[DFT-PBEsol] tetragonal SrCaTa2O6 [#121]: average volume per atom = 12.6 Å³ per atom
[PET-MAD-S 1.6 (machine-learned potential)] tetragonal Sr2HfRuO6 [#127], under biaxial strain of -1% in the (001) plane: E_strained − E_unstrained = 2.721 meV atom⁻¹, mean biaxial stress (tension positive) = -3.438 GPa
[optB88-vdW] orthorhombic YScIn2N4 [#25], -0.8% axial strain in the [100] direction (remark: doubtful): directionally averaged hole effective mass (harmonic mean) = 0.688 m₀
[DFT-PBEsol] tetragonal HfNbO4 [#115], +0.75% axial strain in the [100] direction: average DOS within approximately ±0.2 eV of the Fermi level = 0.649 states/eV per atom, E_strained − E_unstrained = 0.469 meV atom⁻¹, uniaxial stress (+ tensile, − compressive) = 2.185 GPa
[rev-vdW-DF2] SnSSe, 2D sheet, uniaxial strain εyy = +2.25%, y in-plane and ⊥ shortest lattice vector: directionally averaged hole effective mass (harmonic mean) = 0.380 m₀, E_strained − E_unstrained = 3.795 meV atom⁻¹, uniaxial stress as force per unit width (positive for tension) = 1.278 N/m
[DFT-PBEsol] CoAgAl2 [P4/mmm], -2% biaxial strain in the (001) plane: average DOS within approximately ±0.2 eV of the Fermi level = 0.365 states/eV per atom, spin polarisation near the Fermi level = 17.29 %, largest atomic spin magnetic moment = 0.442 μB, mean biaxial stress (tension positive) = -3.017 GPa
[vdW-DF-cx] IrCuAl4 [P4/mmm] (remark: doubtful: it includes the strain energy of another functional's geometry): E_form = -0.27 eV atom⁻¹
[SevenNet-l3i5 (machine-learned potential)] hexagonal La5Sn3 [#193]: average volume per atom = 34.7 Å³ per atom
[DFT-PBE] monoclinic FeNi2ZnAl2 [#6], +2% axial strain in the [001] direction: magnetic moment per atom = 0.07 μB/atom
[DFT-PBE] InAlPAs [Pmm2]: E_form = -0.39 eV atom⁻¹
[DFT-PBEsol] orthorhombic AgAuO [#67]: directionally averaged hole effective mass (harmonic mean) = 0.266 m₀
[DFT-r2SCAN] monoclinic GeCSe4 [#12], pressure: 6 GPa: theoretical Eg = 0.00 eV
[DFT-PBE] trigonal Ge5Si3 [#156], under biaxial strain of +0.5% in the (0001) plane (remark: without LO-TO splitting): ω_max(Γ) = 389 cm-1
[DFT-PBEsol] orthorhombic In2Ga2P3As [#25], +1% axial strain in the [100] direction: theoretical smallest direct gap = 0.551 eV
[PBE+D3(BJ)] tetragonal LaOBiS2 (remark: doubtful): relative permittivity εr (electronic contribution, averaged over directions) = 12.83, directionally averaged long-wavelength refractive index = 3.582
[PW91] VO2, 2D sheet: spin polarisation near the Fermi level = 99.98 %